First-principles data

[DFT (PBEsol)] Al2CuCo2IrMn2 (space group I222): magnetization M = 1.01 μB per atom
[DFT-LDA] Ni3FeS4 (space group P-43m): magnetization M = 0.06 μB per atom
[DFT (PBEsol)] CoNi4Pt5 (space group P4/mmm), under +5.4% shear between [110] and [001]: magnetization M = 0.58 μB per atom
[HSE06 hybrid DFT] Cu4AgDy (space group F-43m), biaxially strained by +2% in the (111) plane (remark: doubtful: the cells may be in different spin or electronic states, so their differences needn't come from the stated change): magnetization M = 0.89 μB per atom [experimental value: unstrained Cu4AgDy (AuBe5 type, F-43m): saturation moment per atom 1.47 μB (polycrystal, 4.2 K, extrapolated to infinite field, Faraday magnetization)]
[r2SCAN meta-GGA] hcp iron (space group P6_3/mmc), uud state: magnetization M = 0.71 μB per atom [experimental value: Fe (bcc, Im-3m): saturation moment per atom 2.2 μB]
[OFR2] IrFe6Hf (space group P4/mmm): magnetization M = 1.75 μB per atom
[MGGAC] Ni3CoPtFe5 (space group P4mm), biaxially strained by -0.8% in the (001) plane: magnetization M = 1.86 μB per atom
[rev-vdW-DF2] VSe5 (space group Cmcm), AFM, alternating (001) planes: magnetization M = 0.00 μB per atom
[DFT (PBEsol)] Ni9Pt2Co (space group P-3m1), biaxially strained by +0.5% in the (0001) plane: magnetization M = 0.68 μB per atom
[TM] Ir3SmB (space group Pm-3m), (001) biaxial strain, ε∥ = +1.5%, ε⊥ = 0: magnetization M = 1.00 μB per atom
[OFR2] Co3MnHf2 (space group R-3m), biaxially strained by -1.5% in the (0001) plane: magnetization M = 0.53 μB per atom
[DFT (PBEsol)] beta-ZnCePO, biaxially strained by +0.75% in the (10-10) plane: magnetization M = 0.25 μB per atom
[DFT-LDA] Mn2BaGe2 (space group I4/mmm): magnetization M = 0.78 μB per atom
[BEEF-vdW] Fe2VC (space group Pna2_1), under uniaxial strain of -2.25% in the [100] direction: magnetization M = 0.41 μB per atom
[LDA+U] VBiF6 (space group R-3): magnetization M = 0.25 μB per atom
[BEEF-vdW] Ni7Fe6Pt (space group P4/mmm), under 1.5 GPa pressure: magnetization M = 1.46 μB per atom